Calculated properties

According to HSE06, O at an interstitial site in amorphous In-Ga oxide (In:Ga = 2:1 at. ratio) (at a site where it rests at charge 0 as a peroxide ion, with O bonded to In at 2.18 Å, In at 2.23 Å, In at 2.26 Å, and O bonded to In at 2.17 Å, In at 2.43 Å, In at 2.56 Å) (remark: a learned potential made the glass; not checked against measurements, and a related check on crystals missed; a single hole may be bound too weakly; one site in one model) has a (0/1-) defect level below the bottom of the conduction band of 0.31 eV, a (1-/2-) defect level below the bottom of the conduction band of 1.23 eV, a (0/1-) defect level above the top of the valence band of 2.25 eV and a (1-/2-) defect level above the top of the valence band of 1.33 eV.

According to DD-PBE0, O at an interstitial site in amorphous In-Zn oxide (In:Zn = 1:3 at. ratio) (at a site where it rests at charge 0 as a peroxide ion, with O bonded to Zn at 2.07 Å, In at 2.28 Å, In at 2.41 Å, and O bonded to Zn at 2.05 Å, Zn at 2.10 Å, In at 2.22 Å) (remark: a learned potential made the glass; not checked against measurements, and a related check on crystals missed; one site in one model; includes a lasting rearrangement of the glass) has a (0/2-) defect level below the bottom of the conduction band of 1.00 eV and a (0/2-) defect level above the top of the valence band of 1.68 eV.

At the HISS level, amorphous indium zinc oxide (1:2 In:Zn) with one O replaced by N (at the oxygen position bound to zinc at 1.92, 1.99 and 2.06 Å and to indium at 2.28 Å before defect formation) (remark: a learned potential made the glass; not checked against measurements, and a related check on crystals missed; a single hole may be bound too weakly; one site in one model) shows a (1+/0) defect level below the bottom of the conduction band of 0.38 eV, a (0/1-) defect level below the bottom of the conduction band of 0.61 eV, a (1+/0) defect level above the top of the valence band of 2.57 eV and a (0/1-) defect level above the top of the valence band of 2.34 eV.

At the HISS level, N_O in amorphous In-Ga-Zn-O (In:Ga:Zn = 2:1:1) (oxygen position formerly bound to two gallium atoms at 1.86 and 1.88 Å, zinc at 2.10 Å and indium at 2.14 Å) (remark: a learned potential made the glass; not checked against measurements, and a related check on crystals missed; a single hole may be bound too weakly; one site in one model) shows a (1+/0) defect level below the bottom of the conduction band of 0.84 eV, a (0/1-) defect level below the bottom of the conduction band of 2.03 eV, a (1+/0) defect level above the top of the valence band of 2.32 eV and a (0/1-) defect level above the top of the valence band of 1.13 eV.